Simulation summary

We ran rSCAN on TaAl in P4/mmm (+2% uniaxial strain along [001]) (remark: doubtful) and found that its DOS within ~0.2 eV of E_F is 0.349 states/eV per atom.
We ran DFT (PBE) on N3Ta5W in No. 8 and found that its DOS within ~0.2 eV of E_F is 0.462 states/eV per atom.
When cubic scandium(III) nitride is calculated with DFT (PBE), the DOS within ~0.2 eV of E_F is 0.021 states/eV per atom, the Hill-averaged shear modulus G_H is 154.9 GPa, the E_VRH is 369.1 GPa, the elastic tensor component C11 is 383.2 GPa, the elastic tensor component C12 is 107.3 GPa and the elastic tensor component C44 is 167.4 GPa.
We ran DFT (PBE) on B2CoMn in No. 11 and found that its DOS within ~0.2 eV of E_F is 0.639 states/eV per atom, its near-E_F spin polarization is -51.43 % and its maximum site-projected spin moment is 1.624 Bohr magnetons.